| Formula | Case | Method | Remark | Stable charge with the Fermi level at the VBM of amorphous La2O3 [e] | Stable charge with the Fermi level at the CBM of amorphous La2O3 [e] |
|---|---|---|---|---|---|
| oxygen vacancy with incorporated hydrogen near the interface between amorphous La2O3 and the amorphous SiO2 beneath it | at a depth of 0.3 Å in amorphous SiO2 from interface 1 | HSE06 | one site in one model; shallow levels aren't counted; the passivant doesn't stay bonded at the defect; includes a wider rearrangement of the stack; its depth differs with its charge | 3 | -1 |